First-principles data

PBEsol gives FeLuSi (I4/mmm) a ρ_calc of 8.821 g/cc, an average nearest-neighbor distance of 2.490 Å, an a-axis length of 3.907 Å, a c-axis lattice parameter of 12.77 Å and a d_min(Fe–any atom) of 2.352 Å.

r2SCAN gives Ruddlesden-Popper SnSr2O4 (I4/mmm) (under uniaxial strain of -3% in the [110] direction, other dimensions fixed) a strain energy per atom of 9.804 meV per atom and a stress along the uniaxial loading direction (positive for tension) of -6.876 GPa.